Calculated properties

hybrid DFT (HSE06) gives the (C_{O} + Ti_{Zr}) complex in baddeleyite (zirconium dioxide) (charge -1, spin 1/2, on the O site with 4 Zr at a mean 2.21 Å, about C1 symmetry, nucleus: Zr with 6 O at 2.04 to 2.30 Å and 1 C at 2.35 Å, 2.35 Å from the atom with the most spin) (remark: hardly checked against measurements for such a metal; this charge is never the stable one; the isotropic part is numerically unsure by about 3 MHz; the isotropic part lacks core polarization) a principal ⁹¹Zr hyperfine value (smallest in size) of -57.0 MHz, a principal ⁹¹Zr hyperfine value (middle in size) of -59.5 MHz and a principal ⁹¹Zr hyperfine value (largest in size) of -104 MHz.
r²SCAN+rVV10//rev-vdW-DF2 predicts that H* on Mo(321) with 6.3 pre-adsorbed I* per nm² (A = 1.11 nm²) (remark: the same calculation in rev-vdW-DF2 missed its lab check on clean surfaces) has a formation energy (against H2(g)) of -0.72 eV and a change in adsorption energy from the clean surface (positive if weaker) of 0.17 eV.
DFT (r2SCAN) predicts that an O atom (bonded to 1 In, 1 Ga and 1 Zn at 1.82 to 2.10 Å) in amorphous In-Ga-Zn-O (In:Ga:Zn = 4:1:1) (melt-quench model no. 7, without defects) (remark: such values missed their lab check; a learned potential made the glass) has a quadrupole coupling C_Q of ¹⁷O of 5.56 MHz and a field-gradient asymmetry η of 0.50.
rev-vdW-DF2//r²SCAN+rVV10 predicts that the ligand transfer F* + CH3COCl → Cl* + CH3COF, which hands Cl to a top Ga atom (originally bonded to 3 F and 2 O) on fluorinated β-Ga2O3(010), with 11.6 F per nm² (1.37 nm² cell) (remark: not checked against measurements; the ligand ends on another atom; the surface is metastable, as it has a lower form) has a reaction energy (from the separated reactants to the separated products) of -0.44 eV.
LC-ωPBE-D3(BJ)/SMD//B3LYP-D4 predicts that the aqueous cleavage of the Hf-O bond of Hf(OH)3-OTi(OH)3 (a cluster model of doped or mixed HfO2) by HF2⁻ (3 further explicit waters, etchant at 1 mol/L, a path on which the metal first binds the new group) (remark: this method missed its lab check; includes the metal's uptake of water; the metal may hold too few waters; forms with a further bridge, which can be much lower, were left out) has a Gibbs energy of the reactant complex relative to the separated reactants (25 °C) of -56.3 kJ/mol, a Gibbs energy of the first transition state relative to the separated reactants (Hf-F forms, 25 °C) of -12.3 kJ/mol, a Gibbs energy of the second transition state relative to the separated reactants (Hf-F forms, 25 °C) of -55.9 kJ/mol and a Gibbs energy of the third transition state relative to the separated reactants (2 H transfers, 25 °C) of -71.6 kJ/mol.
rev-vdW-DF2 gives an ordered monolayer of the thiol C4H10S (R-SH → RS* + ½ H2, R = butyl) on bare TiC(100) (remark: not checked against measurements; a small difference, which magnifies errors) a reaction energy per added molecule (on going from 3.57 to 4.29 per nm², negative if favourable) of 0.2 eV and a reaction energy per added molecule (on going from 4.29 to 5.36 per nm², negative if favourable) of -1.0 eV.
r²SCAN on r²SCAN+rVV10 geometries predicts that a surface Si atom (bonded to 3 Si, and to Br of the adsorbate; 0.1 Å below the adsorbate-free surface's top heavy atom) beside reacted Br2 (split into 2 × Br (on Si)) on Si(111) slab with every first-layer Si singly terminated by H (θ = 0.87 nm⁻²) (remark: other products may be lower) has a Bader charge of Si (ground state) of 0.49 e and a Bader charge of Si (with the core hole, counting its charge) of -0.85 e.
r²SCAN+rVV10 gives B/ZrN(100) (single adatom, bare surface) (remark: not checked against measurements; the program warned about an electronic state) an adsorption energy from the free atom (negative if bound) of -5.559 eV.